Al3HS4 (space group C2, monoclinic) by hybrid DFT (HSE06) => calculated lowest direct bandgap 3.42 eV
La48Ni15C (space group Cm), no spin by DFT (r2SCAN) => calculated bandgap 0.00 eV